Calculated properties

TiW gate electrode on a-HfO₂; r²SCAN with HSE06 band edges (remark: a learned potential made the glass; doubtful); p-type Schottky barrier 4.222 eV